Computed values

Compound  Space group  System  Functional  Remark  Result
beryllium copper zirconium sulfide (BeCu₂ZrS₄)  Ama2  -  PBEsol  -  ΔE relative to the I4̄2m configuration -36.28 meV atom⁻¹
Cu2ZnI4  Fmm2  -  PBEsol  doubtful: it relaxed to a cell whose proportions differ from the given one's by over 8%  ΔHf -0.50 eV per atom
SrMoPO2  P4/mmm  at 4 GPa  revTPSS  -  DOS within ~0.2 eV of EF 0.315 states/eV per atom
Pb3TeSeI2  Cm  -  PBEsol  -  calculated direct band gap 1.179 eV
V₂TaMn₃ intermetallic  P4/mmm  -  MACE-MPA-0 (machine-learned potential)  -  lowest zone-center optical phonon frequency (negative if imaginary) 94.37 1/cm
ZrTaCSn  P3m1  -  OFR2  -  DOS within ~0.4 eV of EF 0.448 states/eV per atom
C₆H₉N₃S₂  P2₁  +1.5% biaxial strain parallel to (001)  OFR2  -  conduction-band effective mass 2.14 m0
In8N4P2SbAs  Cm  -  vdW-DF-cx  -  DOS within ~0.4 eV of EF 0.129 states/eV per atom
Cs₄Ca₂Cl₄IBr₃  Amm2  -1% uniaxial deformation along [010]  HSE06  -  calculated band gap 5.48 eV
Sc₂OsAg intermetallic  P4/mmm  -  vdW-DF-cx  -  DOS within ~0.2 eV of EF 0.476 states/eV per atom; average Fermi velocity 5.386 10⁵ m/s
delafossite CuAlO2  R-3m  +1% uniaxial strain along [0001]  HSE06  -  conduction-band effective mass 0.66 m0
zirconium molybdenum nitride (Zr₄MoN₄)  I4/m  -  SOGGA  -  ΔHf -1.63 eV per atom
titanium chromium nitride (Ti₄CrN₄)  I4/m  +3.6% biaxial strain parallel to (001)  PBEsol  -  net magnetization 0.14 Bohr magnetons per atom
AuBe5-type LuCu₅  -  using the UCu₅ cell parameters  r²SCAN  -  DOS within ~0.2 eV of EF 0.551 states/eV per atom
Nb₇Co intermetallic  Im3̄m  -  r²SCAN  -  ρ 8.609 g cm⁻³; average nearest-neighbour interatomic distance 2.811 angstrom; unit-cell parameter a 6.492 angstrom; average nearest-neighbor distance at the 8-coordinate Nb site 2.811 angstrom
strontium molybdenum sulfide (Sr₃MoS₆)  C2/m  -  r²SCAN  -  S-site bond distance averaged over the first neighbor shell 2.395 angstrom